First-principles data

lanthanum indium oxide (LaInO3) (space group P63cm) was studied in r2SCAN meta-GGA, where its valence-band separation Ev1 − Ev2 equals 0.00 eV. Ag2Cu2TiS4 (space group I-42m) was studied in r2SCAN meta-GGA, where its first-order pressure coefficient of the electronic gap equals 2.4 meV/GPa, its calculated band gap volume deformation potential equals -0.16 eV, its calculated derivative of the smallest direct gap with respect to ln V equals -0.96 eV and its bulk modulus B equals 64.4 GPa. Sr2YFe2AlO7 (space group Ima2) was studied in r²SCAN+U shifted to the HSE06 gap, where its refractive index na at 589 nm equals 2.05, its n (E ∥ b, λ = 589 nm) equals 2.01 and its refractive index along the c axis at 589 nm equals 2.01. SrRuRhB2 (space group I-4m2) was studied in r2SCAN meta-GGA, where its shear elastic modulus equals 52.6 GPa, its modulus of elasticity equals 133 GPa, its Poisson ratio equals 0.27, its density equals 6.30 g/cc, its bulk modulus B equals 90.5 GPa and its universal elastic anisotropy index equals 3.1. Within r2SCAN meta-GGA, Mg2Rh4Zn3 (space group C2/m) is found to have a worst-axis resistivity scaling figure of merit ρ0 × λ of 16.5 ×10⁻¹⁶ Ω m². Nb4Mo3Rh (space group Pmmm) was studied in r2SCAN meta-GGA, where its reflectivity (450 nm) equals 56 %, its reflectivity (550 nm) equals 64 %, its reflectivity (633 nm) equals 70 % and its reflectivity (650 nm) equals 71 %. ScWB4 (space group Immm) was studied in r2SCAN meta-GGA, where its V/N equals 9.1 Å³ per atom. Cs4Au2O (space group C2/m) was studied in r2SCAN meta-GGA, where its principal EFG component Vzz at the O site equals -0.35 ×10²¹ V/m², its ηQ(O) equals 0.13, its size of the O NMR quadrupolar coupling CQ equals 0.217 MHz and its highest O NQR frequency equals 0.065 MHz. Within r2SCAN meta-GGA, BaCuSn2 (space group Cmcm) is found to have a mean Bader basin volume V_Bader of Ba of 29.1 Å^3, a mean Bader basin volume V_Bader of Cu of 17.9 Å^3 and a mean Bader basin volume V_Bader of Sn of 30.9 Å^3. Within r2SCAN meta-GGA, Hf2ZrNi4Ge4 (space group Immm) is found to have a ħω_p of 1.85 eV, a root-mean-square Fermi velocity of 2.56 ×10⁵ m/s, an electrical resistivity times electron MFP of 49.1 ×10⁻¹⁶ Ω m², a plasma frequency along the direction where it is lowest of 1.10 eV, a largest principal plasma frequency of 2.38 eV and a resistivity scaling figure of merit ρλ for the best axis of 35.1 ×10⁻¹⁶ Ω m². C34H28S2 (space group P-1) was studied in r²SCAN+rVV10, where its dNN(C–H) equals 1.08 angstrom, its C–C nearest-neighbor distance equals 1.38 angstrom and its dNN(C–S) equals 1.72 angstrom. C10H8CoN2O6V2 (space group P-1) was studied in r²SCAN+rVV10, where its V/N equals 11.0 Å³ per atom. Within r2SCAN meta-GGA, PbY2O4 (space group Fd-3m) is found to have an average electron effective mass of 1.20 mₑ. TaMnSi2 (space group Immm) was studied in r2SCAN meta-GGA, where its density of electronic states at εF equals 0.36 per eV per atom. Within HSE06 hybrid DFT, CsAgSrBr4 (space group P21/m) is found to have a calculated minimum direct energy gap of 4.27 eV and a calculated band gap in the presence of spin-orbit coupling of 4.15 eV. Within r²SCAN + spin-orbit coupling, Sr2Bi4Ti5O18 (space group P1) is found to have a valence-band spin splitting of 0.00 meV, a spin splitting of the conduction band of 14 meV and a conduction-band spin-splitting coefficient α of 0.22 eV Å. ZrNi5Si (space group P4/mmm) was studied in r2SCAN meta-GGA, where its ΔEf equals -0.40 eV per atom. Within r²SCAN+rVV10, Rb5NpS6 (space group C2/m) is found to have a number of 4p electrons per rubidium atom in filled states of 6.0, a normalized first moment of the occupied Rb 4p projected density of states about the VBM of -10.22 eV, a number of 6d electrons per neptunium atom in filled states of 3.0, a number of 5f electrons per neptunium atom in filled states of 3.9, a normalized first moment of the occupied Np 5f projected density of states about the VBM of -1.14 eV and a number of 3p electrons per sulfur atom in filled states of 4.7. Within HSE06 hybrid DFT, Ba3Th2PuN6 (space group C2/m) is found to have a calculated E_gap of 0.77 eV. Within r²SCAN+rVV10, RuC4O4F6 (space group P-1) is found to have a total magnetic moment per atom of 0.07 μB/atom. Li2PuI6 (space group P-31m) was studied in r²SCAN+rVV10, where its total magnetic moment per atom equals 0.00 μB/atom. Cs2Hg2MnCl4 (space group I4/mmm) was studied in r²SCAN+rVV10, where its electron DOS mass mde equals 0.73 mₑ, its NC (300 K) equals 1.6e+19 cm^-3, its energy distance to the next-lowest conduction band with the same spin orientation equals 1.26 eV, its mh equals 1.0 mₑ, its mh* (DOS) equals 1.0 mₑ and its 300 K effective density of valence-band states NV equals 2.7e+19 cm^-3. Within r2SCAN meta-GGA, Li3NdSb2 (space group P-3m1) is found to have a Bader partial charge averaged over Li sites of 0.86 e, a Bader partial charge averaged over Nd sites of 1.61 e and a Bader partial charge averaged over Sb sites of -2.10 e. Co2PtTe4 (space group Fd-3m) was studied in r2SCAN meta-GGA, where its ΔEf equals -0.20 eV per atom. Within r2SCAN meta-GGA, LaRhPdSnAs (space group P4/nmm) is found to have an interband ε2 at 0.5 eV of 50, an interband ε2 at 0.75 eV of 34, an interband ε2 at 1 eV of 23, an interband ε2 at 1.25 eV of 21, an interband ε2 at 1.5 eV of 16 and an interband ε2 at 2 eV of 11. RbKUO4 (space group I4mm) was studied in r2SCAN meta-GGA, where its ΔEf equals -2.84 eV per atom. Within r2SCAN meta-GGA, Hf3NiAl2N (space group Fd-3m) (remark: metallic, and in good metals electrons carry most of the heat) is found to have a B/G ratio of 1.37, a compressional wave velocity of 5.73 km s⁻¹, a transverse speed of sound of 3.48 km s⁻¹, an average sound speed v_avg of 3.85 km s⁻¹, a ΘD of 465 K and a minimum lattice thermal conductivity κ_min of 1.2 W/(m·K). Within r2SCAN meta-GGA, Ba2MgAu4Zn3 (space group P-4m2) is found to have a stiffness matrix element C11 of 86.0 GPa, a stiffness matrix element C12 of 35.6 GPa, a stiffness matrix element C13 of 56.4 GPa, a stiffness matrix element C33 of 68.7 GPa, a stiffness matrix element C44 of 17.3 GPa and a stiffness matrix element C66 of 6.5 GPa. Within r²SCAN shifted to the HSE06 gap, Mg2VN3 (space group C2/c) is found to have a calculated offset of the absorption onset above the band gap of 0.41 eV, a photon energy at which the direct absorption coefficient reaches 10 μm⁻¹ of 2.29 eV and an ideal PCE at 0.5 μm absorber thickness (direct transitions only) of 19.2 %. Within r²SCAN+rVV10, CrPSe3S (space group C2/m) is found to have an in-plane electron effective mass of 0.65 mₑ, an electron DOS mass mde of 0.92 mₑ, a NC (300 K) of 2.2e+19 cm^-3, an energy distance to the next-lowest conduction band with the same spin orientation of 0.07 eV, a mh of 1.2 mₑ and an intralayer hole effective mass of 0.80 mₑ. Fe3Ni4Pd (space group Pmma) was studied in r2SCAN meta-GGA, where its Bader partial charge averaged over Fe sites equals 0.42 e, its Bader partial charge averaged over Ni sites equals -0.18 e and its Bader partial charge averaged over Pd sites equals -0.53 e. Within r2SCAN meta-GGA, Ba8IrPdPt2 (space group Cmmm) is found to have a V/N of 43.1 Å³ per atom.